DFT results

Crystal, System, Theory, Density of states within about 0.2 eV of the Fermi level [states/eV per atom], Largest spin moment on one atom [μB]
IrV, "(110) film, about 8 Å thick, with Rh for the outermost Ir", PBE, 1.240, 0.001